Calculated properties

We ran transition-state theory on optB88-vdW//r²SCAN+rVV10 on the reaction O-H* + RuCpEt(CO)2 → O-RuEt(CO)2* + CpH (RuCpEt(CO)2 = dicarbonyl(cyclopentadienyl)(ethyl)ruthenium) at a full inhibitor layer of acetic acid (bound by AcOH + OH* → C2H3O2* + H2O; 3.4 per nm²) on amorphous SiO2 with 4.1 OH/nm² (surface cell area 1.45 nm², p = 10 Pa) (remark: not checked against measurements; one patch of a glass that a learned potential made; the slab has a lower form; with estimated vibrations) and found that its Arrhenius activation energy E_a with the adsorbed state as initial state, T = 250 °C is 2.30 eV, its log10(k/s⁻¹) from the adsorbed state at 250 °C is -10.2, its common logarithm of the rate coefficient for the reverse process (per second) at 250 °C is 2.8 and its log10 of the reaction probability at 250 °C is -20.1.
When the reaction Ru(EtCp)2 → C14H17Ru* + H* (by C-H scission; Ru(EtCp)2 = bis(ethylcyclopentadienyl)ruthenium) at a full inhibitor layer of p-toluidine (bound by toluidine → C7H8N* + ½ H2; 4.0 per nm²) on clean Cu(111) (surface cell area 1.48 nm², p = 10 Pa) is calculated with transition-state theory on optB88-vdW//r²SCAN+rVV10 (remark: not checked against measurements; with estimated vibrations), the Arrhenius activation energy E_a with the adsorbed state as initial state, T = 250 °C is 2.46 eV, the log10(k/s⁻¹) from the adsorbed state at 250 °C is -9.8, the common logarithm of the rate coefficient for the reverse process (per second) at 250 °C is 7.8 and the log10 of the reaction probability at 250 °C is -21.3.
We ran transition-state theory on HSE06-D3(BJ)//r²SCAN+rVV10 on the reaction O-H* + ZnEt2 → O-ZnEt* + C2H6 (ZnEt2 = diethylzinc) at a full inhibitor layer of butanethiol (bound by BuSH + OH* → C4H9S* + H2O; 3.3 per nm²) on amorphous HfO2 with 6.7 OH/nm² (surface cell area 1.19 nm², p = 10 Pa) (remark: not checked against measurements; one patch of a glass that a learned potential made; with estimated vibrations) and found that its Arrhenius activation energy E_a with the adsorbed state as initial state, T = 250 °C is 0.45 eV, its log10(k/s⁻¹) from the adsorbed state at 250 °C is 8.8, its common logarithm of the rate coefficient for the reverse process (per second) at 250 °C is -0.4 and its log10 of the reaction probability at 250 °C is -3.1.
When the reaction Ru(tmm)(CO)3 → Ru(tmm)(CO)2* + CO* (Ru(tmm)(CO)3 = tricarbonyl(trimethylenemethane)ruthenium) at a full inhibitor layer of iodoethane (bound by EtI → C2H5* + I*; 1.7 per nm²) on bare TiN(100) surface (surface cell area 1.78 nm², p = 10 Pa) is calculated with transition-state theory on r²SCAN+rVV10 (remark: not checked against measurements; an unconfirmed saddle; its electronic state is in doubt; with estimated vibrations), the Arrhenius activation energy E_a with the adsorbed state as initial state, T = 250 °C is 1.24 eV, the log₁₀ of the Arrhenius prefactor for the surface reaction starting from the adsorbed state, in s⁻¹, at 250 °C is 13.1, the log10(k/s⁻¹) from the adsorbed state at 250 °C is 1.1 and the lg(r_f / s⁻¹) per site, reverse reaction excluded, T = 250 °C is -0.4.